DFT results

crystal, symmetry, system, theory, remark, result
CaC2-type BaO2, -, "(105) slab, top layer a half layer of BaO2, then BaO2", r²SCAN, -, offset of occupied surface levels above the VB edge 0.12 eV; scalar surface stress ½ Tr f (positive if tensile) 0.2 N/m
C17H16N2, P-1, "O incorporated on the N sublattice (O_N), site 2i at 0.17 0.87 0.19", HSE06, -, (+/0) donor level above the valence band 0.95 eV; donor ionization energy (+/0) 2.63 eV; acceptor ionization energy (0/-) 3.47 eV; (0/-) acceptor level below the conduction band 0.11 eV
Co2FeSi, Fm-3m, dilute limit of Ga doping, r²SCAN, it replaces Si, solution energy referenced to the solute chemical potential at saturation -0.07 eV; ΔV 1.7 Å³ per solute atom
Y2VO5, C2/c, "(001) slab, top layer YO, then O", r²SCAN+U, -, scalar surface stress ½ Tr f (positive if tensile) 0.2 N/m
CsOH·2H2O, Pca21, "Pr on Cs's site, site 4a at 0.08 0.06 0, in the growth that favours it most", r²SCAN with HSE06 band edges, further charges may be stable, defect formation enthalpy with the Fermi energy at midgap 2.35 eV
AgMg2AlSe4, I-42m, "(110) slab, top layer AgAlSe2, then Se, from the bulk band edges", HSE06, -, ionization energy 6.7 eV
Pt2ZrGa, Cmcm, dilute limit of Te doping, r²SCAN, it replaces Ga, solution energy referenced to the solute chemical potential at saturation 1.81 eV; ΔV 10.5 Å³ per solute atom
BaMgAsF, P4/nmm, O incorporated on the F sublattice (O_F), r²SCAN with HSE06 band edges, -, acceptor ionization energy (0/-) 0.09 eV; (0/-) acceptor level below the conduction band 2.11 eV